Calculated properties

* gaseous Mg(OAc), name: (acetato)magnesium: ωB97X-D3(BJ) magnesium–oxygen distance (centre to ligand) 2.037 Å, θ(O–Mg–O) 65 deg